Q: What does r2SCAN+rVV10 give for a shorted metal-ferroelectric-metal structure of Pca2_1 Hf0.5Zr0.5O2(001) with Ta-terminated TaN(111) as top and bottom electrodes (8 cation planes thick, ordered alloy, rock-salt TaN strained to fit the film, abrupt single-domain model, polarization counted from cubic fluorite, with 1/2 H added for each outermost cation at its top interface, polarized toward the top interface, at the interface that the polarization points toward) (remark: not checked against measurements; an electrode reconstructed)?
A: The surface density of contacts between the film's Hf and the electrode's N is 1.3 per nm², the d_min(Hf_film–N_electrode) is 2.09 Å, the mean contact distance d(Hf_film–N_electrode) is 2.09 Å, the surface density of contacts between the film's Zr and the electrode's Ta is 13.9 per nm², the d_min(Zr_film–Ta_electrode) is 2.90 Å and the mean contact distance d(Zr_film–Ta_electrode) is 3.40 Å.

Q: What does HSE06 + one-dimensional multiphonon theory give for B on Si's site next to C on Si's site in beta-Si3N4 in P63/m (net spin 1 μB at charge 0 and 0 μB at charge -1, in a metastable form at charge -1) (remark: the pair isn't bound at some charges; from an extrapolated curve; such values missed their lab check badly, and real capture can be far faster)?
A: The direct NMP hole capture cross section, 450 K, charge state -1 is 1.3e-14 cm².